First-principles data

formula, symmetry, case, theory, remark, result
reaction step from MoO2Cl2* and SiH3* to MoO2Cl* and SiH3Cl* on the Mo(111) facet, -, -, optB88-vdW//rev-vdW-DF2, this method puts whole depositions too far uphill, energy of reaction with all species adsorbed separately 1.23 eV
the reaction Ru(tmm)(CO)3(g) + 1/3 Si3H8(g) → RuSi(s) + 2 C2H4(g) + 3 CO(g) + 1/3 H2(g), -, tmm: trimethylenemethane, optB88-vdW//rev-vdW-DF2, "this method missed its lab check, putting depositions too far uphill", "ZPE-uncorrected reaction energy (electronic energies only) 1.37 eV; free energy of reaction, ΔGr, at 200 °C and a partial pressure of 1 bar for each gas -1.49 eV; free energy of reaction, ΔGr, at 300 °C and a partial pressure of 1 bar for each gas -2.06 eV; free energy of reaction, ΔGr, at 400 °C and a partial pressure of 1 bar for each gas -2.62 eV"
LaIrP, I41md, structure optimized with r2SCAN, PBEsol + Boltzmann transport with a constant mean free path, the same calculation in r2SCAN missed its lab check, apparent carrier concentration from the magnitude of the mean Hall coefficient at 295 K 3.13 ×10²² cm⁻³; Hall-effect mobility at 295 K per nm of carrier mean free path 1.02 cm2/V·s
amorphous phase of In-Ga-Zn-O with 2:1:3 cation stoichiometry, -, "Zn atom (bonded to 5 O; 2.74 Å from the defect) at interstitial H (charge -1; as a hydroxyl; nearest metals In at 2.5 Å, Zn at 2.7 Å, In at 2.8 Å, In at 2.8 Å and In at 3.1 Å)", r2SCAN meta-GGA, "not checked against measurements; a learned potential made the glass; it may ionize in a larger cell; metals trap two of the electrons, and in HSE06 such forms are almost never as stable as charge +1; includes a lasting rearrangement of the glass; without the cell's charged background, about 0.2 eV higher per unit of positive charge; with the core hole its sign may differ", initial-state Zn 1s core-level binding energy shift relative to the Zn average in the defect-free film -0.53 eV; defect-induced initial-state shift in the Zn 1s binding energy of the same atom -0.20 eV
aqueous oxidation of the Si-Si bond of Si(SiH3)F2-SiH3 (a cluster model of silicon) by H2O2 with H3O⁺, -, "3 extra explicit H2O, preassociated etchant at 1 mol/L, multistep oxidation", r²SCAN-D4/SMD//B3LYP-D4, this method missed its lab check; the change with temperature is unreliable, log10 of the per-bond transition state theory rate in s⁻¹ at 80 °C with 1 M preformed etchant complex 4.8
the gas-phase reaction Nb((CH3)3CN)(N(CH3)2)3 → Nb(N(CH3)2)3 + (CH3)3CN, -, -, a collision-limit estimate on ωB97M(2)//PBE0-D3(BJ) with Lindemann falloff, "not checked against measurements; a species has a lower, rearranged form", "log k upper limit (base 10, k in s⁻¹) at 300 °C and 100 Pa N2 -31.4"
amorphous In-Ga-Zn oxide (In:Ga:Zn = 5:1:3), -, "O atom (bonded to 3 In; 3.58 Å from the defect) at interstitial H (charge -1; as a hydroxyl; nearest metals Zn at 2.7 Å, In at 2.8 Å, In at 2.8 Å, In at 2.8 Å and Zn at 2.9 Å)", HSE06 on r²SCAN geometries, "such values missed their lab check; a learned potential made the glass; it may ionize in a larger cell; metals trap two of the electrons, and in HSE06 such forms are almost never as stable as charge +1; includes a lasting rearrangement of the glass", NQCC C_Q for ¹⁷O 5.10 MHz
gaseous SiHClI⁻, -, "singlet, anion of: chloroiodosilyl radical", ωB97X-D3(BJ), -, Hirshfeld charge of the silicon atom -0.14 e; Hirshfeld charge of the hydrogen atom -0.14 e; Hirshfeld charge of the chlorine atom -0.33 e; Hirshfeld charge of the iodine atom -0.39 e
amorphous phase of In-Ga-Zn-O with 1:2:1 cation stoichiometry, -, "O atom (bonded to 1 In and 2 Ga; 3.95 Å from the defect) at an O vacancy holding one H (charge -1; as H on metal; the missing O was bonded to 1 Ga and 3 Zn; nearest metals Zn at 1.7 Å, Zn at 1.8 Å, Zn at 2.3 Å, Ga at 2.8 Å and In at 3.5 Å)", r2SCAN meta-GGA, "such values missed their lab check; a learned potential made the glass; metals trap two of the electrons, and in HSE06 such forms are almost never as stable as charge +1", NQCC C_Q for ¹⁷O 5.80 MHz; η (EFG) 0.62
amorphous HfO2 with 6.7 OH per 100 Å² of surface, -, "H2 adsorbed on a full inhibitor layer of ethanol (bound by EtOH + OH* → C2H5O* + H2O; 5.9 per nm²), slab cell with a surface area of 1.19 nm²", HSE06-D3(BJ)//r²SCAN+rVV10, r2SCAN+rVV10 missed its lab check on layers' densities and losses; one patch of a glass that a learned potential made; the reference surface relaxed to a lower form, energy change on adsorption of the intact molecule (negative if bound) -0.14 eV
single Sn atom on unsupported 1H-phase MoSe2 monolayer with a pore left by removing one Mo and its full shell of six Se, -, "relaxed adsorbed position, 74 atoms per periodic cell of the sheet", r²SCAN+rVV10, -, highest occupied eigenvalue aligned to the electrostatic vacuum potential on the atom's side -5.49 eV; E_LUMO vs. vacuum level on the side with the atom -5.04 eV
MoSi2, I4/mmm, "C11b-type, [110] compression, transverse and shear stresses relaxed", r2SCAN meta-GGA, -, "lowest vibrational frequency of a small supercell strained 10% in compression (rigid translations removed, imaginary shown as negative) 5.12 THz; lowest vibrational frequency of a small supercell strained 14% in compression (rigid translations removed, imaginary shown as negative) 1.45 THz"